{"formula": "isolated slab with 5 metal-atom layers built from bulk P42/nmc Hf0.5Zr0.5O2 in the (101) orientation", "case": "indices based on a 3.6 × 3.6 × 5.2 Å unit cell, layered Hf/Zr ordering, 2 adsorbed H2O per face, 45 Å² surface cell", "xc": "r²SCAN+rVV10", "remark": "not checked against measurements; it may have no barrier to the lower form; sensitive to the arrangement of H; only metastable", "mean d(M–O_3c) on the lower-E_vac face [angstrom]": 2.13, "average Bader charge QB of oxygen with 3 neighbouring cations at the face where the vacuum level is lower [e]": -1.30, "mean d(M–O_4c) on the lower-E_vac face [angstrom]": 2.26, "average Bader charge QB of oxygen with 4 neighbouring cations at the face where the vacuum level is lower [e]": -1.35, "average cation–OH bond length for OH coordinated to 1 cation on the lower-vacuum-level face [angstrom]": 2.02, "average partial charge (Bader) on OH attached to 1 cation on the face where the vacuum level is lower [e]": -0.65}
{"formula": "F_O defect in a-Ga-Zn-O (Ga/Zn = 2/1)", "case": "on a threefold O site with Ga (1.80, 1.84 Å) and Zn (2.13 Å) neighbors in the defect-free host, Fermi energy at the conduction band edge, with respect to ½F2 and ½O2", "xc": "HISS", "remark": "a learned potential made the glass; not checked against measurements; one site in one model; the ion has left its site, so it's more like an interstitial near a neutral vacancy", "E_f (q = -1) [eV]": -0.47}
{"formula": "Mo thermal ALD on Mo(110) with a CpMoH(CO)3–CH3OH pulse sequence", "case": "doses: 10 Pa for 2 s then 100 Pa for 10 s, with 5 s purges", "xc": "a mean-field microkinetic model on RPBE//rev-vdW-DF2 (worse than guessing on published processes)", "remark": "this model missed its lab check; the model has no sink for the precursor's carbon, so any that stays limits growth; no growth of Mo, with solid C favoured; that may be false, as this functional puts deposition too far uphill; the precursor alone deposits more if its residues can form a compound", "net Mo growth per cycle at 300 °C [atoms/nm²]": 0.00}
{"formula": "the reaction TiCpCl3* → TiCpCl2* + Cl* on Al-terminated Al3Ti(110)", "xc": "RPBE//rev-vdW-DF2", "activation energy from the adsorbed reactant [eV]": 0.58, "Ea,app (from the gas-phase reactant) [eV]": 0.47}
{"formula": "gaseous SiI3OC(CH3)(CHC(CH3)(O))", "case": "p = 10 Pa, p(N2) = 100 Pa", "xc": "unimolecular rate theory on PBE0-D3(BJ)", "remark": "the same calculation in ωB97M-V missed its lab check on main-group rates; faster routes may be missing", "upper-limit log10 k_tot (k_tot in s⁻¹), single-step unimolecular dissociation, all channels, 100 °C": -2.7, "upper-limit log10 k_tot (k_tot in s⁻¹), single-step unimolecular dissociation, all channels, 200 °C": 1.4, "upper-limit log10 k_tot (k_tot in s⁻¹), single-step unimolecular dissociation, all channels, 300 °C": 4.0, "upper-limit log10 k_tot (k_tot in s⁻¹), single-step unimolecular dissociation, all channels, 400 °C": 5.7, "temperature for an upper-limit total one-step unimolecular decomposition rate of 0.01 s⁻¹ [°C]": 115}
{"formula": "the gas-phase reaction [GaEtCl2]2 → 2 GaEtCl2", "xc": "CCSD(T)//PBE0-D3(BJ)", "heat of dissociation at 298 K [kJ mol⁻¹]": 106.9}
{"formula": "ionizing electron collision that splits a free NbH molecule to give H + Nb⁺ + 2e", "xc": "ωB97M-V//ωB97X-D3(BJ)", "remark": "not checked against measurements; an atom's spin-orbit lowering may be too small", "thermodynamic energy threshold E_thr at 0 K [eV]": 9.25}
{"formula": "a-Ga-Zn-O (cation ratio Ga:Zn = 5:1)", "case": "Ga atom (bonded to 4 O; to 5 O without the defect; 2.22 Å from the defect) at an O vacancy holding two H (charge +2; as one H on metal and a hydroxyl; the missing O was bonded to 3 Ga; nearest metals Ga at 1.8 Å, Ga at 1.9 Å, Ga at 2.2 Å, Ga at 3.4 Å and Ga at 3.7 Å)", "xc": "HSE06 on r²SCAN geometries", "remark": "such values missed their lab check; a learned potential made the glass", "⁷¹Ga QCC (C_Q) [MHz]": 24.0}
{"formula": "single Ru atom on S-deficient freestanding monolayer 1H-WS2, two neighbouring S atoms removed from the top surface", "xc": "RPBE on r²SCAN+rVV10 geometries", "remark": "not checked against measurements; assumes that the spin changes freely", "Eb(top→bottom) through the sheet, referenced to the landing site [eV]": 3.69, "through-sheet diffusion barrier from below, starting at the landing site [eV]": 1.57}
{"formula": "the aqueous cleavage of the Si-N bond of Si(NHSiH3)2(NH2)-NHSiH3 (a cluster model of silicon nitride) by acid hydrolysis with H3O⁺", "case": "3 further explicit waters, etchant at 1 mol/L, associative path", "xc": "ωB97M-V/SMD//B3LYP-D4", "remark": "this method missed its lab check; ωB97M-V's Si-N barriers are far below those from measured etch rates", "gas-phase electronic energy term in the Gibbs free energy barrier ΔG‡ at 25 °C [kJ mol⁻¹]": 42.3, "continuum solvation contribution to the Gibbs energy of activation at 25 °C [kJ mol⁻¹]": -30.5, "zero-point energy contribution to the Gibbs free energy of activation at 25 °C [kJ mol⁻¹]": 6.6, "thermal enthalpy contribution to ΔG‡ at 25 °C [kJ mol⁻¹]": -10.6, "entropic contribution (−TΔS‡) to the Gibbs free energy of activation at 25 °C [kJ mol⁻¹]": 25.1}
{"formula": "gas-phase dissociative ionization e⁻ + AlMe(PH3) → Al(PH3) + CH3⁺ + 2 e⁻", "xc": "CCSD(T)//ωB97X-D3(BJ)", "remark": "not checked against measurements", "thermodynamic energy threshold E_thr at 0 K [eV]": 12.67}
{"formula": "gas-phase dissociative electron attachment e⁻ + In(O)Me → InMe⁻ + O", "xc": "PBE0-D3(BJ)//ωB97X-D3(BJ)", "remark": "not checked against measurements", "thermodynamic energy threshold E_thr at 0 K [eV]": 3.07}
{"formula": "bixbyite In2O3", "sg": "Ia-3", "case": "Os on In's site, in its lowest form at each charge", "xc": "hybrid DFT (HSE06)", "remark": "an unsure charge correction; not checked against measurements", "Ω_rel for q = +3 with EF at the valence-band maximum [Å^3]": 0.6, "relaxation volume in charge state +3 with the Fermi level at the conduction band minimum [Å^3]": 18.4}
{"formula": "free-standing HfO2 slab (parent phase: monoclinic P21/c, orientation: (100), cation layers: 6)", "case": "oxygen replaced with nitrogen on both faces, 1 × (3 out, 2 in) per face per 27 Å² cell", "xc": "one-shot HSE06 on r²SCAN+rVV10 orbitals and geometries", "remark": "this method missed its lab check; the k-mesh can miss a band edge", "ionisation energy I from bulk Ev at the face with higher E_vac [eV]": 6.82, "IE from the bulk valence band edge (lower-E_vac face) [eV]": 6.71}
{"formula": "cyclopentadiene (C5H6) on the mixed Al/Sc termination of Al3Sc(111)", "xc": "rev-vdW-DF2", "ΔZPE_ads [eV]": 0.03, "net Bader charge of the adsorbate [e]": -1.15, "change in work function due to adsorption of one adsorbate per 1.16 nm² [eV]": -0.43, "highest unscaled harmonic adsorbate frequency ω_max [cm^-1]": 3126}
{"formula": "diamond cubic Si", "sg": "Fd-3m", "case": "Ga on Si's site next to interstitial C, charge 0, spin 1/2, about C2v symmetry, nucleus: Ga with 1 C at 1.92 Å and 2 Si at 2.32 Å, part of the defect, 1.92 Å from the atom with the most spin", "xc": "hybrid DFT (HSE06)", "remark": "the isotropic part lacks core polarization", "⁶⁹Ga principal hyperfine coupling constant (smallest in magnitude) [MHz]": -99.9, "middle principal value of A(⁶⁹Ga) by magnitude [MHz]": -102, "largest-magnitude principal value of the ⁶⁹Ga hyperfine tensor [MHz]": -102}